a-InGaZnO4 (low density, 4.75 g/cc), O atom (bonded to 3 In at 2.06 to 2.18 Å), defect-free, quenched sample 6 / HSE06 on r2SCAN geometries (remark: such values missed their lab check; a learned potential made the glass) / ¹⁷O quadrupolar coupling constant C_Q: 3.19 MHz